| crystal | space group | theory | remark | ΔE$_{f}$ [eV atom⁻¹] |
|---|---|---|---|---|
| Pb4Sb2O | I4mm | TM | - | -0.27 |
| Cu2 S2 Te1 Zr1 | C2/m | PET-OMAD-S (machine-learned potential) | - | -0.76 |
| H5 K3 Zn1 | I4/mcm | r²SCAN+D3(BJ) | - | -0.34 |
| Sr6Te4SSe | C2/m | BEEF-vdW | doubtful: it includes the strain energy of another functional's geometry | -1.90 |